compound & symmetry & theory & result & measured \\
\hline
thortveitite-type manganese pyrophosphate & - & r²SCAN+rVV10 & ΔE_f -2.38 eV per atom & - \\
YKCs2Br6 & Fm-3m, no. 225 & r²SCAN+rVV10 & volumetric mass density 3.68 g/cm³; energy above the convex hull of competing phases 25 meV atom⁻¹; atomisation energy per atom 3.68 eV per atom & - \\
Pt2Rb & Cmmm, no. 65 & r2SCAN meta-GGA & average volume per atom 24.2 Å³ per atom & - \\
cubic rubidium tantalate & - & HSE06 hybrid DFT & theoretical band gap 3.48 eV & - \\
Na2Mn2As2O7(AsO4) & P1 & r²SCAN+U & ΔE_f -1.75 eV per atom & - \\
FeCoNa2O4 & P2/m, no. 10 & r2SCAN meta-GGA & magnetization M 0.00 μ_B/atom & - \\
MoCaN2 & P6_3/mmc, no. 194 & r2SCAN meta-GGA & volumetric mass density 6.07 g/cm³; energy above the convex hull of competing phases -93 meV atom⁻¹; atomisation energy per atom 5.41 eV per atom & - \\
silicon carbide (SiC) & R-3m, no. 166 & DFT (PBE) & theoretical band gap 0.43 eV & SiC (3C): band gap = 2.3 eV (indirect; same value listed for 0 K and room temperature) \\
Gd2Rh11H7 & P4/mmm & r2SCAN meta-GGA & ΔE_f -0.22 eV per atom & - \\
TiVRuGa & F-43m & r2SCAN meta-GGA & maximum magnetic moment on an individual atom 1.98 Bohr magnetons; net magnetization 0.48 T; absolute DOS spin polarization at E_F 34 %; energy change from FM to the most stable non-FM ordering 22 meV per magnetic atom & - \\
CrCsBr2Cl & Pbcn, no. 60 & r²SCAN+rVV10 & volumetric mass density 4.17 g/cm³; energy above the convex hull of competing phases -2 meV atom⁻¹; atomisation energy per atom 3.37 eV per atom & - \\
Rh4Co3Nb & P4/mmm, no. 123 & r2SCAN meta-GGA & average volume per atom 13.3 Å³ per atom & - \\